r2SCAN run on cubic diindium trioxide, H interstitial next to a N substitutional on O, net spin 1 μB at charge +3 and 0 μB at charge +2, in a metastable form at charge +3 (remark: it has rearranged away from the named sites; one charge is never the lowest (negative U); the pair isn't bound at some charges; one vibration describes it poorly; one charge would lose its carrier to a band; the host also self-traps holes; from an extrapolated curve; such barriers missed their lab check, and real ones can be far lower) finished: Marcus barrier height for hole trapping at the defect with charge +2 = 0.34 eV
harmonic transition-state theory on optB88-vdW//rev-vdW-DF2 run on reaction Mo(cyclo[C(CH2)CHCHCHCHCH])(PhMe)* → Mo(PhMe)* + cyclo[C(CH2)CHCHCHCHCH]* on Mo(110) (remark: the same calculation in rev-vdW-DF2 missed its lab check on barriers; an adsorbate's ring lies on the surface, and has nearly left its metal) finished: log10 of the forward rate coefficient in s⁻¹ at 200 °C = 8.0, log10 of the forward rate coefficient in s⁻¹ at 300 °C = 9.0, log10 of the forward rate coefficient in s⁻¹ at 400 °C = 9.6, log₁₀(k_−1/s⁻¹), reverse step, per site with θ = 1 for each reacting adsorbate, T = 300 °C = 3.1
RPBE//rev-vdW-DF2 run on surface reaction Ni(CH2CHCH2)2_ads + H_ads → Ni(CH2CHCH2)_ads + CH3CHCH2_ads on Al-terminated NiAl(100) (remark: this method puts whole depositions too far uphill) finished: reaction energy with each species adsorbed separately = -1.13 eV
HSE06-D3(BJ)//r2SCAN+rVV10 run on bare α-quartz SiO2(0001), closed by siloxane bridges, etch step (*O)3SiF + HF(g) + HF(g) → (*O)2SiF2 + *OH + HF(g) (HF breaking the Si-O back bond, with a second HF as the proton's relay; once the site has reacted with 1 HF), 1.44 nm² cell (remark: r2SCAN+rVV10 missed its lab check on barriers) finished: activation energy from the adsorbed state = 0.88 eV, transition-state energy minus the sum of the isolated reactant energies = 0.23 eV, reverse barrier height measured from the adsorbed product state = 0.26 eV
r2SCAN+rVV10 run on a single C adatom on bare ZrN(100) (remark: the program warned about an electronic state) finished: d(ad–N), shortest, most stable site = 1.38 Å, adatom height at the lowest-energy site, relative to the outermost atom of the clean surface = 1.05 Å, q_Bader at the most stable adsorption site = -0.64 e, abs(ms) of the adatom from Hirshfeld partitioning, lowest-energy adsorption site = 0.00 Bohr magnetons
r2SCAN+rVV10 run on single Ni adatom at a close-packed step on the Cu(100) surface (remark: this method missed its lab check on barriers) finished: Ea for hopping on the upper terrace = 0.673 eV, ledge diffusion barrier, hopping at the foot of the step = 0.422 eV, Ea for step descent by hopping (initial state at the upper step edge) = 0.984 eV, Ehrlich–Schwoebel barrier for hopping (step-descent saddle energy minus terrace saddle energy) = 0.358 eV, step-edge exchange barrier for downward transport, referenced to the adatom at the upper edge = 0.549 eV, EES (exchange), descent saddle relative to terrace saddle = -0.078 eV
PW6B95-D3(BJ)//ωB97X-D3(BJ) run on gas-phase reaction W(CH3)6 + HCl → W(CH3)5Cl + CH4 (remark: the same calculation in ωB97M-V missed its lab check on activation energies) finished: ΔH‡ (298 K, singlet path, vs. separated reactants) = 25.5 kJ mol⁻¹
r2SCAN+rVV10//rev-vdW-DF2 run on reaction IrF6* → IrF5* + F* on Si-terminated IrSi(011) (axes b < a < c) precovered with 7.6 CH3 per nm², 1.57 nm² cell (remark: the same calculation in rev-vdW-DF2 missed its lab check on clean surfaces' barriers; the layer rearranges into a higher form than its reference, and a lower one may exist) finished: activation energy (Ea) relative to the adsorbed reactant state = 0.08 eV
BEEF-vdW on rescaled rev-vdW-DF2 geometries run on Nb in place of one W atom 5.1 Å below the Si-terminated tetragonal WSi2(112) surface (remark: the same calculation in rev-vdW-DF2 missed its lab check on pure metals) finished: formation energy of substitutional Nb on the W site (referenced to the elemental solids) = -0.30 eV
r2SCAN+rVV10 run on wurtzite GaN (0001) slab model (space group P63mc, 6 cation layers, no substrate), 2×2 cell, with 4 × (Cl⁻ added on the positive face and H⁺ added on the negative face) per 35 Å² cell (remark: not checked against measurements; the relaxation didn't fully converge) finished: average nearest-neighbour bond length in cation plane 1 starting from the polarisation's positive face = 2.031 Å, average nearest-neighbour bond length in cation plane 2 starting from the polarisation's positive face = 1.950 Å, average nearest-neighbour bond length in cation plane 3 starting from the polarisation's positive face = 1.950 Å, average nearest-neighbour bond length in cation plane 4 starting from the polarisation's positive face = 1.951 Å, average nearest-neighbour bond length in cation plane 5 starting from the polarisation's positive face = 1.953 Å, average nearest-neighbour bond length in cation plane 6 starting from the polarisation's positive face = 1.939 Å
RPBE-D3//r2SCAN+rVV10 run on HI/m-HfO2(-111) (clean surface), coverage 0.76 per nm², reacted: split into I (on Hf) and H (on O), 1 I-H bond opened (remark: not checked against measurements; other products may be lower) finished: reactive adsorption energy E_ads vs. gas-phase adsorbate (more negative = stronger binding) = -1.87 eV
r2SCAN with semicore states run on amorphous In-Ga oxide (In:Ga = 2:1), Ga atom (bonded to 4 O at 1.81 to 1.83 Å), defect-free, quenched sample 3 (remark: such values missed their lab check; a learned potential made the glass) finished: ⁷¹Ga quadrupolar coupling constant C_Q = 19.4 MHz